First-principles data

compound; case; theory; remark; result
hydroxylated m-HfO2(-111) with 2.3 terminal and 2.3 bridging OH groups per nm²; "reaction O-Hf(NMe2)3* → O-Hf(NMe2)(NMeCH2)* + HNMe2 (hydrogen transfer between ligands; following O-H* + Hf(NMe2)4 → O-Hf(NMe2)3* + HNMe2; the grafted Hf is bonded to two O of the surface), 1.31 nm² supercell"; transition-state theory on rev-vdW-DF2//r2SCAN+rVV10; "not checked against measurements; the products lie above the transition state"; "base-10 logarithm of the barrier-crossing rate constant in s⁻¹ at 100 °C -6.7; base-10 logarithm of the barrier-crossing rate constant in s⁻¹ at 200 °C -2.6; base-10 logarithm of the barrier-crossing rate constant in s⁻¹ at 300 °C 0.0; base-10 logarithm of the barrier-crossing rate constant in s⁻¹ at 400 °C 1.9"
amorphous InGaZnO4 with 6.9 OH per nm²; "reaction O-GaEt2* + H2O → O-GaEt(OH)* + C2H6 (co-reactant's ligand exchange; following O-H* + GaEt3 → O-GaEt2* + C2H6; the grafted Ga is bonded to two O of the surface), 1.16 nm² cell"; transition-state theory on r2SCAN+rVV10; "this method missed its lab check on barriers; a lower path may exist; one patch of a glass that a learned potential made; other bonds change too"; "log10 of the rate constant in s⁻¹ from the adsorbed state at 100 °C -3.2; log10 of the rate constant in s⁻¹ from the adsorbed state at 200 °C 0.2; log10 of the rate constant in s⁻¹ from the adsorbed state at 300 °C 2.3; log10 of the rate constant in s⁻¹ from the adsorbed state at 400 °C 3.9"